Simulation summary

When MgNi2Al2O7 (#15) is calculated with PBE+U, the a is 12.62 Å, the b is 8.779 Å, the lattice parameter c is 5.420 Å and the β angle of the conventional unit cell is 105.5 degrees.
When CoPt5GeSi5 (#6) is calculated with PBE, the a is 6.036 Å, the b is 3.407 Å, the lattice parameter c is 8.444 Å, the density is 11.94 g/cm^3, the average nearest-neighbour interatomic distance is 2.426 Å and the β angle of the conventional unit cell is 92.05 degrees.